Calculated properties

- Cs₂HgPbCl₆ (Fm3̄m): DFT (PBEsol) (remark: without LO-TO splitting) maximum zone-center phonon frequency (no LO-TO splitting) 266 cm-1
- KPS₂ (P3̄m1): hybrid DFT (HSE06) calculated VBM–CBM gap 0.94 eV
- Si (Ia3̄), -1% (111) biaxial strain: DFT (PBEsol) strain-induced change in total energy 2.157 meV/atom, average of the two in-plane principal stresses (tension taken as positive) -1.898 GPa
- Nb2Ta2CN3 (Pm): DFT (PBEsol) average volume per atom 10.8 Å³/atom
- Ag2CdSnS4 (Pm): DFT (PBEsol) E_f -0.30 eV atom⁻¹; vs measured: Ag2CdSnS4 (phase not stated): formation enthalpy -383.3 kJ/mol (298 K)
- LiZn₂GaMg (I4̄m2): DFT (r2SCAN) (remark: without LO-TO splitting) maximum zone-center phonon frequency (no LO-TO splitting) 267 cm-1
- ScAuAg (I4mm): hybrid DFT (HSE06) E_f -0.63 eV atom⁻¹
- GePb₂Si₂C₄Sn (P1): DFT (r2SCAN) electron effective mass m* 0.10 m₀
- MgAl₂TiO₆ (R3̄): DFT (PBEsol) ε(0) 17.8
- NdHI₂ (P6₃/mmc): MS-PBEl (remark: doubtful: the cells may be in different spin or electronic states, so their differences needn't come from the stated change) highest spin moment of any atom 2.723 μB
- Mg₄AlSn (P4/mmm): DFT (r2SCAN) DOS near EF (about ±0.2 eV) 0.333 states/eV per atom, free-carrier plasma energy averaged over all directions 4.396 eV, unscreened plasma energy in the basal plane 4.554 eV, Drude plasma frequency for light polarized along c 4.061 eV, ρ × λ (directional average) 19.87 10⁻¹⁶ Ω m², ρ0λ within the basal plane 18.89 10⁻¹⁶ Ω m²
- CaPb₄S₅ (I4/m): DFT (PBEsol) elastic stiffness coefficient c33 146.7 GPa, elastic stiffness coefficient c44 19.90 GPa, polycrystalline Poisson's ratio ν (Hill average) 0.270, longitudinal wave velocity of the polycrystalline aggregate 3.899 km s⁻¹, transverse acoustic velocity vT in polycrystalline form 2.188 km s⁻¹, Debye temperature (elastic) 247.4 K
- ordered In₀.₂Ga₀.₈P (R3m): PET-MAD-S 1.6+D3(BJ) (machine-learned potential) lowest Γ-point phonon frequency excluding acoustic modes (imaginary reported as negative) 46.88 cm-1, orientation-averaged phonon thermal conductivity at 300 K 42.16 W/(m·K), κph(300 K) perpendicular to the c axis 49.55 W/(m·K), κL,c(300 K) 27.39 W/(m·K), Tr(κL)/3 at 300 K with zero isotopic mass variance 44.49 W/(m·K)
- LiCa₂PSe (P4/mmm): DFT (LDA) average volume per atom 24.5 Å³/atom
- YV2Sn2 (I4/mmm): DFT (PBEsol) average volume per atom 20.2 Å³/atom
- alpha-SnSe (Pnma), +2.25% shear strain between [010] and [100]: rVV10 (remark: without LO-TO splitting) maximum zone-center phonon frequency (no LO-TO splitting) 173 cm-1
- Hf₂Pb (Cmcm): hybrid DFT (HSE06) calculated VBM–CBM gap 0.00 eV
- HfSnS₂Se₂ (P3̄m1): r2SCAN+rVV10 average volume per atom 24.1 Å³/atom
- Mg₂BN₂Br (C2/c): SCAN+rVV10 average volume per atom 15.2 Å³/atom
- Na₂LiBi (P6₃/mmc): HSEsol calculated lowest direct bandgap 0.479 eV
- Ni₃Zn (Pm3̄m): OFR2 DOS near EF (about ±0.2 eV) 0.843 states/eV per atom, mean magnitude of the group velocity on the Fermi surface 2.878 10⁵ m/s, degree of spin polarisation around EF -45.25 %, highest spin moment of any atom 0.447 μB
- EuIn2O4I (P4/mmm): hybrid DFT (HSE06) average volume per atom 17.6 Å³/atom
- Zr2O (P-3m1): DFT (r2SCAN) ρ0λ within the basal plane 25.43 10⁻¹⁶ Ω m², (ρλ)_c 10.97 10⁻¹⁶ Ω m²
- Ag₅Li (Pmmm), lattice parameters set to Ag₅Cu values: DFT (r2SCAN) (remark: without LO-TO splitting) maximum zone-center phonon frequency (no LO-TO splitting) 335 cm-1